Calculated properties

- isolated Zn atom on a single WSe2 layer: rev-vdW-DF2 (remark: the same calculation in r2SCAN+rVV10 missed its lab check on barriers) adatom migration barrier for hopping in the most favorable direction 0.013 eV
- single Ir adatom on Au(111) with both in-plane lattice constants reduced by 1.5%: RPBE (remark: not checked against measurements; functionals disagree on its spin) adatom migration barrier for hopping in the most favorable direction 0.098 eV, E_a (exchange mechanism, adatom with surface atom) 0.426 eV
- a single Cu adatom on Al(111) with Ag in a quarter of its top layer: r²SCAN+rVV10 (remark: not checked against measurements; the added element's arrangement is assumed) adatom migration barrier for hopping in the most favorable direction 0.274 eV, E_a (exchange mechanism, adatom with surface atom) 0.489 eV
- one Ni atom adsorbed on the Mo(110) slab with an applied equibiaxial tensile strain of 1.5%: r²SCAN+rVV10 (remark: not checked against measurements) adatom migration barrier for hopping in the most favorable direction 0.417 eV